| Crystal | System | Functional | Remark | Coverage-induced shift of the transition-state energy from its clean-surface value, both relative to the gas phase [eV] |
|---|---|---|---|---|
| the reaction Rh(CH2CHCH2)(CO)2* → Rh(CO)2* + CH2CHCH2* on Rh(211) precovered with 7.5 CO per nm² | 1.07 nm² cell | r2SCAN+rVV10//rev-vdW-DF2 | the same calculation in rev-vdW-DF2 missed its lab check on clean surfaces' barriers; the layer rearranges into a higher form than its reference, and a lower one may exist; the slab's lower magnetic state isn't used; it binds differently on the clean surface; the clean surface's value is doubtful | 2.29 |
| Mo(CH2CHCH2)4(ads) → Mo(CH2CHCH2)3(ads) + CH2CHCH2(ads) on O-covered Mo(110), initial O coverage 11.4 atoms nm⁻² | 1.75 nm² cell | r2SCAN+rVV10//rev-vdW-DF2 | the same calculation in rev-vdW-DF2 missed its lab check on clean surfaces' barriers; the layer has a lower arrangement that the search missed; it binds differently on the clean surface | 2.44 |
| surface reaction SiCl4(ads) → SiCl3(ads) + Cl(ads) on NiSi(111) (Ni/Si termination, Ni precoverage 7.8 nm⁻²) | 1.16 nm² cell | r2SCAN+rVV10//rev-vdW-DF2 | the same calculation in rev-vdW-DF2 missed its lab check on clean surfaces' barriers; DFT didn't follow the whole path; it binds differently on the clean surface | -1.18 |
| step CH3OH* → CH3* + OH* on the (10-15) surface of ruthenium precovered with 1.8 (EtCp) per nm² | 1.69 nm² cell | r2SCAN+rVV10//rev-vdW-DF2 | the same calculation in rev-vdW-DF2 missed its lab check on clean surfaces' barriers; the clean surface was searched harder than the layer; only an estimate, as no saddle converged; the clean surface's cell may differ in width | -0.43 |
| Br transfer to the surface (WBr5* → WBr4* + Br*) on the Si-terminated (112) slab of tetragonal WSi2 with a preadsorbed I layer of 5.6 atoms nm⁻² | 1.24 nm² cell | RPBE//rev-vdW-DF2 | the layer has a lower arrangement that the search missed; the surface itself rearranges; the layer rearranges into a higher form than its reference, and a lower one may exist; may include a further rebuilding of the surface; it binds differently on the clean surface | 3.58 |
| elementary step SiH3Cl* → SiH3* + Cl* on the Si-terminated (10-12) surface of NbSi2 at a preadsorbed Si coverage of 13.7 nm⁻² | 1.53 nm² cell | rev-vdW-DF2 | this method missed its lab check on clean surfaces' barriers; the layer has a lower arrangement that the search missed; it binds differently on the clean surface | 1.00 |
| reaction IrF6* + H* → IrF5* + HF* on Ir(211) precovered with 5.5 H per nm² | 1.09 nm² cell | rev-vdW-DF2 | this method missed its lab check on clean surfaces' barriers; only an estimate, as no saddle converged; it binds differently on the clean surface; the clean surface's value is doubtful | 0.93 |
| reaction Pt(CH2CHCH2)2* → Pt(CH2CHCH2)* + CH2CHCH2* on Si-terminated PtSi(011) (axes b < a < c) precovered with 17.7 Pt per nm² | 1.58 nm² cell | r2SCAN+rVV10//rev-vdW-DF2 | the same calculation in rev-vdW-DF2 missed its lab check on clean surfaces' barriers; the surface itself rearranges; it binds differently on the clean surface | 0.51 |
| SiHCl3(ads) → SiHCl2(ads) + Cl(ads) on TaSi2(10-12) (Si termination, Ta precoverage 17.7 nm⁻²) | 1.53 nm² cell | optB88-vdW//rev-vdW-DF2 | the same calculation in rev-vdW-DF2 missed its lab check on clean surfaces' barriers; the layer has a lower arrangement that the search missed; the saddle is mainly another motion than the bond's breaking; the clean surface's value is doubtful; further bonds break past the saddle; it binds differently on the clean surface | -0.98 |
| SiH3N(CH3)2(ads) → SiH2N(CH3)2(ads) + H(ads) on Me-amd-precovered (3.2 nm⁻²) Co/Si-terminated CoSi(100) | 1.56 nm² cell, Me-amd: N,N'-dimethylacetamidinate | rev-vdW-DF2 | this method missed its lab check on clean surfaces' barriers; the layer has a lower arrangement that the search missed; the clean surface's cell may differ in width | 1.66 |
| reaction SiH3Cl* → SiH2Cl* + H* on Si-terminated tetragonal MoSi2(112) precovered with 3.6 (Cp) per nm² | 1.65 nm² cell | rev-vdW-DF2 | this method missed its lab check on clean surfaces' barriers; the layer rearranges into a higher form than its reference, and a lower one may exist; the search may have missed a lower arrangement of the layer; the clean surface's cell may differ in width; it binds differently on the clean surface | 0.58 |
| the reaction MoO2Br2* → MoOBr2* + O* on Si-terminated Mo3Si(110) precovered with 17.7 Mo per nm² | 1.35 nm² cell | RPBE//rev-vdW-DF2 | the barrier may be too high, as the path starts above the reactants' lowest state; the clean surface's value is doubtful | -4.50 |